Crystal; Symmetry; Case; Functional; Remark; Result
amorphous Ga-Zn oxide (Ga:Zn = 5:1); -; O atom (bonded to 2 Ga and 1 Zn at 1.86 to 1.95 Å), defect-free, quenched sample 3; LAK on r2SCAN geometries; "such values missed their lab check; a learned potential made the glass"; ¹⁷O quadrupolar coupling constant C_Q 3.37 MHz
bare (-111) surface of monoclinic ZrO₂; -; "surface Zr atom (bonded to 6 O, and to O of the adsorbate; 1.1 Å below the adsorbate-free surface's top heavy atom; one of 3 alike) beside reacted Ti(OiPr)4 (split into C9H21O3Ti (on O and Zr) and C3H7O (on Zr)), adsorbed at a surface density of 0.56 × 10¹⁴ per cm²"; HSE06 ΔSCF on r2SCAN+rVV10 geometries; "its lab check passed, but had no case like this; other products may be lower; less sure for a transition metal in a compound"; E_B(Zr 3d5/2) − E_B(substrate Zr 3d5/2) -0.03 eV
(101) face of alpha-cristobalite (SiO₂) bearing 4.9 fluorine atoms per square nanometer; -; "C atom (bonded to 3 H and N; C-N 1.45 Å; one of 3 alike) of intact adsorbed Hf(NEtMe)4, adsorbed at a surface density of 0.61 × 10¹⁴ per cm²"; HSE06 ΔSCF on r2SCAN+rVV10 geometries; its lab check passed, but had no case like this; C 1s binding energy (referenced to the vacuum level of the adsorbate-free surface, calibrated to one measured line) 291.21 eV
zinc-blende GaSb; -; O_Sb, charge +1, C3v symmetry, local vibrational mode: the 2nd highest of 3; DFT (r2SCAN); -; ν_harm(¹⁸O) − ν_harm(¹⁶O) for isotopic substitution of the defect O -9.6 cm⁻¹
amorphous phase of In-Ga-Zn-O with 2:1:3 cation stoichiometry; -; "O atom (bonded to 2 In and 2 Zn; to 2 In and 1 Zn without the defect; 2.78 Å from the defect) at interstitial H (charge -1; as a hydroxyl; nearest metals Zn at 2.2 Å, In at 2.4 Å, In at 2.6 Å, Zn at 2.7 Å and Zn at 2.8 Å)"; DFT (r2SCAN); "such values missed their lab check; a learned potential made the glass; it may ionize in a larger cell; metals trap two of the electrons, and in HSE06 such forms are almost never as stable as charge +1"; "¹⁷O quadrupolar coupling constant C_Q 2.97 MHz; electric-field-gradient (EFG) asymmetry η 0.39"
anatase TiO2; I41/amd; Ni on Ti's site, net spin 1 μB at charge +1 and 0 μB at charge 0; DD-r2SCAN; "the same atoms are lower as another defect; a lower electronic state was found; such values missed their lab check"; "effective phonon energy at charge +1, +1/0 configuration coordinate 34 meV; energy released on relaxing charge state 0 from the equilibrium geometry of charge state +1 to its own 1.38 eV; Huang–Rhys factor in charge state 0, starting from the geometry of charge state +1 27; effective phonon energy at charge 0, +1/0 configuration coordinate 46 meV; photoluminescence linewidth at 0 K for recombination of a conduction-band electron with the defect in charge state +1 0.57 eV"
Y on Hf's site in a stack of monoclinic HfO2(010) between Mo(110) electrodes with 5.6 more O per nm²; -; 10.5 Å from the electrode's outer plane at interface 2, in the monoclinic HfO2, at a site bonded to 7 O, 9.4×10¹³ per cm²; DFT (r2SCAN); "one site in one model; not checked against measurements"; ΔH_f at the metal electrode's Fermi level, hcp Y and hcp Hf references -0.29 eV
Ru(0001) with 0.25 ML of O in hcp hollows, (2×2); -; band of the antisymmetric C-H stretch of CH3 bonded to Pt (6 modes per cell) at the reacting site after the step Pt(MeCp)Me3 → C9H15Pt* + H* (Pt(MeCp)Me3 dissociates at a C-H bond of the ring's methyl), lateral cell size 1.0 nm²; rev-vdW-DF2; "such values missed their lab check in r2SCAN+rVV10; the product may have lower forms"; harmonic vibrational frequency (intensity-weighted average) 3025 cm⁻¹
silicon-doped InSb (F-43m) with a dopant concentration of 4.5×10²⁰ atoms/cm³ (3.12% of the indium replaced); -; periodic doping, neutral charge state, lattice vectors held at pristine r2SCAN+rVV10 values, SOC off; TASK on r2SCAN geometries; not checked against measurements; theoretical E_g (undoped host) 0.403 eV
bare GaAs(110); -; band of the symmetric C-H stretch of CH3 bonded to Si (3 modes per cell) at the reacting site after the step SiMe3(NMe2) → SiMe3* + NMe2*, 1.4 nm² cell; rev-vdW-DF2; "not checked against measurements; the product may have lower forms"; infrared band strength per cell for out-of-plane polarisation 4.0 km/mol
ordered Hf₀.₅Zr₀.₅O₂; Pc, monoclinic; nearest-neighbor W_Hf–C_O pair, C1-symmetry defect of charge 0 at a 3-fold coordinated oxygen site, polar orthorhombic structure with alternating (001) layers of hafnium and zirconium; HSE06 at r2SCAN's lattice; -; C-W bond distance at the defect site 1.768 angstrom
cleavage of bromine from surface-bound SiBrN(CH₃)₂, with SiN(CH₃)₂ and Br both staying adsorbed, on Mo₅Si₃(110) terminated by silicon; -; -; r2SCAN+rVV10//rev-vdW-DF2; the same calculation in rev-vdW-DF2 missed its lab check; activation barrier relative to the adsorbed reactant 0.44 eV
monoclinic HfO2; P21/c; Nb on Hf's site next to a vacancy of O, charge +2, spin 1/2, on the O site with 3 Hf at a mean 2.08 Å, about C1 symmetry, nucleus: Hf with 7 O at 2.04 to 2.27 Å, 3.42 Å from the atom with the most spin; hybrid DFT (HSE06); -; "Voronoi spin population of the atom 0.003 electrons; d-projected spin magnetization within the atom's PAW sphere 0.002 electrons"
wurtzite GaN co-doped with Mg (16.7% of cation sites) and Si (16.7% of cation sites); -; (0001) film, in-plane biaxial strain -2%, a single quasi-random Ga₃₂Mg₈Si₈N₄₈ configuration, best (lowest) unconstrained path found for reversing P in 48 f.u.; r2SCAN+rVV10; not checked against measurements; activation barrier for ferroelectric switching 113.2 meV per formula unit
Si solute at the CSL-matched Cu(111)‖Ti(0001) interface; -; interfacial solute density of one atom per 0.66 nm², 4:3 surface cells in coincidence at 30°, titanium layer strained by -0.6% and -0.6%; DFT (r2SCAN); "this method missed its lab check; an idealized interface, with no sites tried inside the Ti; the conductor would break within itself first"; "Rice-Wang change in work of separation per solute atom, solute on the Ti fracture surface (negative if embrittling) 0.45 eV; areal change in interface separation energy caused by the solute, solute left on the Ti surface 0.11 J/m^2"
bare hexagonal La2O3(0001); -; ordered monolayer of the thiol C10H5F17S (R-SH → RS* + H*, R = 1H,1H,2H,2H-perfluorodecyl, H* on a surface anion), 3.74 molecules per nm², 2 per cell; rev-vdW-DF2; "this kind of calculation missed its lab check; such tilts were far too large; includes a rearrangement of the surface"; avg. tail tilt vs. surface normal 28 degrees